Calculated properties

[r²SCAN+rVV10] C12H10CdCl2N6S2 (space group P2/c): Vzz at the Cl nucleus = -5.91 ×10²¹ V/m², electric field gradient asymmetry η at the chlorine nucleus = 0.15, modulus of the chlorine nuclear quadrupole coupling e²Qq/h = 11.7 MHz, highest zero-field quadrupole resonance frequency of the Cl nuclei = 5.86 MHz
[r2SCAN] MnCoAl2 (space group I4/mmm): Mn 3d PDOS at EF (states/eV/Mn atom) = 0.71, Co 3d PDOS at EF (states/eV/Co atom) = 0.55, Al 3p PDOS at EF (states/eV/Al atom) = 0.12